crystal; system; functional; remark; q_IAO(In) in the ground state [e]
amorphous Al2O3 on an amorphous In3GaZn2O8 substrate; "In atom (bonded to 4 O at 2.09 to 2.15 Å and 1 F at 2.24 Å; bonded to the added F; 0.7 Å into the amorphous Al2O3 from the interface) at an O vacancy with added F (charge +1; 1.2 Å into the amorphous In3GaZn2O8 from the interface) in a stack"; HSE06; one small model of the interface; 1.35
amorphous Al2O3 on an amorphous InGaZnO4 substrate; "In atom (bonded to 5 O at 2.04 to 2.43 Å; 3.5 Å from the defect's centre; 0.5 Å into the amorphous InGaZnO4 from the interface) at an O vacancy with added S (charge +6; 0.9 Å into the amorphous InGaZnO4 from the interface) in a stack"; HSE06; "one small model of the interface; includes a wider rearrangement of the stack; an unsure alignment; atoms move off their sites"; 1.26